Task: estimate the DFT-PBEsol result for YCu (space group Pm-3m, cubic).
Answer: cell volume per atom 20 Å³ per atom

Task: estimate the PBE+D3(BJ) result for WNbS3Se (space group P3m1, trigonal).
Answer: cell volume per atom 19 Å³ per atom